First-principles data

Compound; Space group; System; Theory; Remark; Result
ThPo2Br2(0 0 1) surface; C2/m; 13.5 Å slab; HSEsol; doubtful: the gap is so narrow that the bands may be crossed or inverted; computed bandgap energy 0.04 eV
LaMnAl3; Pm-3m; neutral N interstitial (N_{i}), 40-atom supercell; HSE06; -; DOS within ~0.4 eV of EF 0.244 states/eV per atom
LaInO3(0 1 0) surface; P21/m; 4.1 Å slab; r2SCAN; -; ionization potential 5.56 eV
V13Cr3; Amm2; neutral vanadium vacancy defect (Va_{V}) (site 5 of 7), 32-atom supercell; PBEsol; -; DOS within ~0.4 eV of EF 1.359 states/eV per atom
TiCrCo2; P4/mmm; neutral Cr-on-Ti antisite, 32-atom cell; r2SCAN; doubtful; "mean radial displacement of the defect's first coordination shell (positive outward) -0.015 angstrom; displacement d_max of the most displaced host atom 0.053 angstrom"
In5Al3As8; Pm; neutral Al vacancy (site 3 of 3), 32-atom cell, from the pure elements; PET-OMAD-S+D3(BJ) (machine-learned potential); -; energy of formation 3.30 eV
sulphotsumoite (Bi3Te2S); -; Si dopant on a Bi site (Si_{Bi}) (next to 3 Bi), 1 in every 18 substituted; r²SCAN+D3(BJ); -; "unit-cell parameter a 4.293 angstrom; lattice constant c 23.80 angstrom; average distance from the dopant site to its 3 nearest neighbors 2.711 angstrom; relative change in volume per atom -1.325 %"
Ti4BN2; Cmcm; C dopant on a B site (C_{B}), 1 in every 6 substituted; r2SCAN; -; "unit-cell parameter a 3.042 angstrom; lattice parameter b 9.862 angstrom; lattice constant c 10.18 angstrom; average distance from the dopant site to its 6 nearest neighbors 2.292 angstrom; relative change in volume per atom -0.619 %"
Rb2ZnP2Se6; P-1; neutral Zn vacancy, 44-atom cell; N12-SX; -; "computed largest energy gap near the Fermi level 2.354 eV; computed occupied-unoccupied gap 2.354 eV"
MoPt5; -; slab model of the (010) surface, approximately 12 Å thick; r2SCAN; -; DOS within ~0.2 eV of EF 1.212 states/eV per atom
ZrSiO4; I41/amd; S dopant on an O site (S_{O}), 1 in every 32 substituted; HSE06; -; "unit-cell parameter a 6.674 angstrom; lattice constant c 6.007 angstrom; d_avg (doped site to nearest atom) 1.998 angstrom; relative change in volume per atom 2.415 %"
AgInSe2; R-3m; Zn substituting for In, 1 in 7; r2SCAN; -; "unit-cell parameter a 3.943 angstrom; lattice constant c 19.75 angstrom; average distance from the dopant site to its 6 nearest neighbors 2.705 angstrom; relative change in volume per atom -1.799 %"